When the transition state for conversion of Ta(CH3)3Cl2 and HCOOH into Ta(HCOO)(CH3)3Cl and HCl by homogeneous vapor-phase protonolysis (singlet path) is calculated with ωB97X-D3(BJ), the bond-forming H···Cl distance is 1.42 Å and the Mayer bond order of the forming H-Cl bond is 0.69.
We ran ωB97X-V on the transition state of the gas-phase protolysis ReCl5 + HI → ReCl4I + HCl (triplet path) and found that its bond-forming H···Cl distance is 1.65 Å and its Mayer bond order of the forming H-Cl bond is 0.36.
We ran ωB97X-D3(BJ) on the transition state for conversion of HfCl4 and CH3SH into Hf(CH3S)Cl3 and HCl by homogeneous vapor-phase protonolysis (singlet path) and found that its bond-forming H···Cl distance is 1.41 Å and its Mayer bond order of the forming H-Cl bond is 0.66.
When the post-reactive complex in the gas-phase reaction of WH2Cl4 with H2 to give WH3Cl3 and HCl (singlet) is calculated with ωB97X-V, the H-Cl bond distance (bond that forms during the reaction) is 1.28 Å and the Mayer bond order of the new H–Cl bond made by the reaction is 0.97.